| compound | system | method | remark | harm. freq. [cm-1] |
|---|---|---|---|---|
| hydroxylated α-cristobalite SiO2(101) (single silanols, 4.9 OH/nm²) | band of the symmetric Si-C stretch of CH3 bonded to Si (mixed with the symmetric Si-O stretch of O bonded to two Si; one mode per cell) at the reacting site before the step O-SiMe3* + ZrCp(NMe2)3 → O-Zr(C5H5)(NMe2)2* + SiMe3(NMe2) (earlier: SiMe3(NMe2) binds at O-H and loses NMe2 as HNMe2), 1.6 nm² cell | PBEsol | such values missed their lab check in r2SCAN+rVV10; less sure, as it couples to atoms that were held | 586 |